DFT results

| Crystal | Symmetry | Functional | Formation energy from the elements [eV atom⁻¹] |
|---|---|---|---|
| langbeinite-type K2Ca2(SO4)3 | P2_13 | r²SCAN | -2.25 |
| Cs3TlCd2Br8 | P-3m1 | r2SCAN+rVV10 | -1.43 |
| Sr2GaAl | P2_1/m | r²SCAN | -0.35 |
| In2CrF5 | C2/m | r2SCAN+U+rVV10 | -2.41 |
| In6Al7 | R-3m | r²SCAN | 0.14 |
| HfNiAl2 | P4/mmm | r²SCAN | -0.55 |
| Ac2Rh2I | P-6m2 | r2SCAN+rVV10 | -1.02 |
| C13H9IN2O6 | P-1 | r2SCAN+rVV10 | -0.28 |
| AgUBr6 | P-31m | r2SCAN+rVV10 | -1.18 |
| TaV2C2 | R-3m | r²SCAN | -0.59 |
| YMgInSe3 | Cmcm | r2SCAN+rVV10 | -1.40 |
| Ni3Zn5 | Cmmm | r²SCAN | -0.20 |